[SCAN] wurtzite cadmium sulphide (P63mc, hexagonal): lattice constant a = 4.151 Å, lattice constant c = 6.741 Å; vs experimental value: a = 4.15 Å (hP4)